Crystal; Symmetry; Method; Lowest optical phonon at the zone centre (negative if imaginary) [cm⁻¹]
cubic Fr2NaInF6; Fm-3m; PET-MAD-S 1.6 (machine-learned potential); -29.74
La5IrGa2; Pbam; SevenNet-0 (machine-learned potential); -25.05
monoclinic Ti2NbPd8; C2/m; PBEsol; 91.06
monoclinic V10Co; C2/m; SevenNet-l3i5 (machine-learned potential); 112.6
tetragonal Au2AgAl; P4/mmm; PET-OMat-S (machine-learned potential); 55.54
orthorhombic ScAgGa; Immm; SevenNet-0 (machine-learned potential); 25.20
orthorhombic CaRhBi; Pnma; PET-OMAD-S (machine-learned potential); 29.05
tetragonal Ba4CaZn; P4/mmm; PET-OMat-S (machine-learned potential); 24.46
cubic MgHfCuZn; F-43m; PBEsol; 128.6
hexagonal Y2IrGa3; P63/mmc; MACE-MPA-0 (machine-learned potential); 72.58
rhombohedral MgBe2Zn2S5; R3m; PBEsol; 45.78
LaOAt; P4/nmm; PET-MAD-S 1.6+D3(BJ) (machine-learned potential); 46.71
orthorhombic BaSr2Pd2; Cmc21; PBEsol; 34.26
orthorhombic CsSnF3; Pnma; PET-MAD-S 1.6 (machine-learned potential); 16.50
hexagonal Y2Co3Ge; P63/mmc; PBEsol; 85.17
tetragonal BaTiRhP2; I-4m2; PET-MAD-S 1.6 (machine-learned potential); 84.42